First-principles data

ωB97M-V//r²SCAN+rVV10 gives the etch step (*Si)2(*SiH)SiH + H2O(g) + H2O(g) → (*Si)(*SiH)SiH(OH) + *SiH + H2O(g) (H2O breaking the Si-Si back bond, with a second H2O as the proton's relay) on Si(100)-(2×1), with one H on each dimer atom (1.18 nm² cell) (remark: r2SCAN+rVV10 missed its lab check on barriers) an activation barrier (from the adsorbed state) of 1.91 eV, a transition-state energy (relative to the separated reactants) of 1.23 eV, a reverse barrier (from the adsorbed products) of 1.76 eV and an overall barrier (largest rise from any state to a later one, desorption included) of 1.91 eV.
rev-vdW-DF2//r²SCAN+rVV10 predicts that the reaction O-H* + B2H6 → O-BH2* + BH3* + H2 (with further changes of bonds) on methylated amorphous SiO2 with 2.8 Si-CH3/nm² and 1.4 OH/nm² (model of SiOCH) (1.45 nm² surface unit cell) (remark: r2SCAN+rVV10 missed its lab check on barriers; one patch of a glass that a learned potential made; other bonds change too; the slab may have a lower form) has an activation barrier (from the adsorbed state) of 1.13 eV and a transition-state energy (relative to the separated reactants) of 0.73 eV.